First-principles data

wurtzite zinc(II) oxide [P6₃mc], vanadium replacing Zn, charge +1, spin 1, about C3v symmetry, nucleus: Zn with 4 O at 1.95 to 2.04 Å, 3.22 Å from the atom with the most spin, mean of 3 alike by PBEsol on HSE06 geometries (remark: the isotropic part lacks core polarization) => a_iso(⁶⁷Zn) 5.09 MHz, ⁶⁷Zn dipolar hyperfine coupling T (A∥ = a_iso + 2T) 0.19 MHz